zinc-blende CdS (F-43m, no. 216); revPBE+D3(BJ); maximum zone-centre phonon frequency ω<sub>max</sub> of the modelled cell 290.1 cm-1
In<sub>4</sub>AlP<sub>5</sub> (R3m, no. 160); PBE+D4; formation energy -0.29 eV/atom
AuGa (Pnma), (001) surface, 12.7 Å film; PET-OMAD-S (machine-learned potential); surface formation energy 0.96 J m⁻²
PtNiSi<sub>2</sub> (Pmn2<sub>1</sub>, no. 31), (100) surface, film 5.2 angstroms in thickness; DFT-PBE; surface formation energy 1.63 J m⁻²
InGaSSe (R3m), sheet, 1 layer; PBE+D4 (remark: doubtful: it includes the strain energy of another functional's geometry); formation energy -0.49 eV/atom
Al<sub>2</sub>AsSb (R3m, no. 160), (11-20) surface, film 4.2 angstroms in thickness; r²SCAN+rVV10; valence band maximum below the vacuum level 5.67 eV
rock-salt SrO (Fm-3m, no. 225), (110) surface, film 3.6 angstroms in thickness; DFT (LDA); electron affinity 1.61 eV [observed: SrO (Fm-3m): electron affinity 1 eV]
Sn7Ge (P-43m); DFT (LDA); B<sub>0</sub> 48 GPa
Pt<sub>3</sub>NiSi<sub>4</sub> (Cmc2<sub>1</sub>, no. 36); PET-OMat-S (machine-learned potential); mean atomic volume 14.6 A^3/atom
TaN (P6<sub>3</sub>/mmc, no. 194), (10-10) surface, film 10.2 angstroms in thickness; AM05; E<sub>vac</sub> − E<sub>F</sub> 3.48 eV [observed: TaN (phase not stated): work function 4.3 eV (film, approximate, gate metal)]
Ba<sub>2</sub>Sr<sub>2</sub>Hf<sub>3</sub>ZrO<sub>12</sub> (P4mm, no. 99); DFT-PBEsol; electron band mass 0.47 m_0
MgNi<sub>4</sub>S<sub>8</sub> (R-3m, no. 166), neutral Ni vacancy (site 2 of 2), 26-site supercell, all Δμ = 0 relative to the elemental phases; DFT (LDA) (remark: doubtful: it includes the strain energy of another functional's geometry); E<sub>f</sub> 2.17 eV